Q: What does ωB97M-V//ωB97X-D3(BJ) give for the electron-attachment-induced fragmentation of vapor-phase CH3CHFCH3 into CH3CFCH3⁻ and neutral H (parent molecule: 2-fluoropropane) (remark: not checked against measurements)?
A: The thermochemical onset at 0 K is 3.96 eV.

Q: What does B2GP-PLYP-D3(BJ)//ωB97X-D3(BJ) give for the gas-phase dissociative ionization e⁻ + SiH2F(NsBu2) → SiH2(NsBu2)⁺ + F + 2 e⁻ (remark: not checked against measurements)?
A: The thermochemical onset at 0 K is 12.48 eV.

Q: What does CCSD(T)//ωB97X-D3(BJ) give for the gas-phase negative-ion formation process FeH + e⁻ → H⁻ + Fe (remark: not checked against measurements; spin-contaminated)?
A: The thermochemical onset at 0 K is 1.05 eV.

Q: What does PBE0-D3(BJ)//ωB97X-D3(BJ) give for the gas-phase EI fragmentation RuOCl4 + e⁻ → [RuCl4]⁺ + O + 2e⁻ (remark: not checked against measurements)?
A: The thermochemical onset at 0 K is 12.58 eV.

Task: estimate the PBE0-D3(BJ)//ωB97X-D3(BJ) result for the gas-phase dissociative electron attachment e⁻ + AsMe2(iPr) → AsMe(iPr)⁻ + CH3 (remark: not checked against measurements).
Answer: thermochemical onset at 0 K 2.00 eV

Q: What does CCSD(T)//ωB97X-D3(BJ) give for the gas-phase dissociative ionization e⁻ + SnMe3(NH2) → SnMe2(NH2)⁺ + CH3 + 2 e⁻ (remark: not checked against measurements)?
A: The thermochemical onset at 0 K is 9.11 eV.

Q: What does CCSD(T)//ωB97X-D3(BJ) give for the gas-phase dissociative electron attachment e⁻ + AlCl(SMe) → AlCl⁻ + SMe (remark: not checked against measurements)?
A: The thermochemical onset at 0 K is 1.62 eV.

Task: estimate the B2GP-PLYP-D3(BJ)//ωB97X-D3(BJ) result for neutral loss of OH on electron ionization of gaseous TaF2(OH) (products: TaF2⁺ + OH + 2 e⁻) (remark: not checked against measurements).
Answer: thermochemical onset at 0 K 13.67 eV